Calculated properties

| compound | space group | method | net spin moment [Bohr magnetons per atom] |
|---|---|---|---|
| Ni$_{2}$WO$_{4}$(O$_{2}$) | Pc, #7 | r²SCAN+U | 0.00 |